First-principles data

- PtAl$_{2}$V$_{2}$Te$_{7}$ [No. 160]: r2SCAN+D4 ΔH$_{f}$ -0.53 eV atom⁻¹
- LiCu$_{2}$VS$_{4}$ [No. 111]: DFT-r2SCAN cell volume per atom 21.3 Å3/atom
- FeO2 [P42/mnm]: DFT-r2SCAN maximum magnetic moment on an individual atom 2.93 μB, μ_0M_s 0.00 T, min(E$_{non}$-FM) − E$_{FM}$ -198 meV per magnetic atom
- Li$_{3}$Ti$_{5}$O$_{8}$ [No. 5]: DFT-r2SCAN maximum magnetic moment on an individual atom 0.34 μB, μ_0M_s 0.00 T, abs((N_↑ − N_↓)/(N_↑ + N_↓)) at E$_{F}$ 0.00 %
- Ac3Os [R-3c], wavelength: 633, thickness: 10: r2SCAN, from the optical spectrum free-carrier plasma frequency ω$_{p}$ 2.42 eV
- ZnBeO$_{2}$ [No. 92]: DFT-r2SCAN magnetic moment per atom 0.00 Bohr magnetons per atom
- NdZnPO [No. 166]: DFT-HSE06 ΔH$_{f}$ -1.95 eV atom⁻¹
- CsHf$_{2}$V$_{3}$O$_{12}$ [No. 167]: r2SCAN+U ΔH$_{f}$ -2.92 eV atom⁻¹